Simulation summary

Task: estimate the harmonic transition-state theory on optB88-vdW//rev-vdW-DF2 result for AlI2* dissociation to AlI* + I* at the (321) surface of molybdenum (remark: the same calculation in rev-vdW-DF2 missed its lab check on barriers; a bond is so stretched that an adsorbate may be little more than its pieces; no saddle, as the path falls straight to the products).
Answer: log10 of the forward rate coefficient in s⁻¹ at 200 °C 12.7, log10 of the forward rate coefficient in s⁻¹ at 300 °C 12.6 and log10 of the forward rate coefficient in s⁻¹ at 400 °C 12.5

Task: estimate the harmonic transition-state theory on rev-vdW-DF2 result for the surface reaction Ru(CH2CHCHCH2)* + O* = Ru* + CH2CHCHCH2O* on the (10-11) facet of Ru (remark: this method missed its lab check on barriers; only an estimate, as no saddle converged).
Answer: log10(k_f/s⁻¹) at 200 °C, per site at unit coverages -6.7, log10(k_f/s⁻¹) at 300 °C, per site at unit coverages -3.3, log10(k_f/s⁻¹) at 400 °C, per site at unit coverages -0.9 and log10 k_b (s⁻¹ per site, unit coverages) at 300 °C 3.5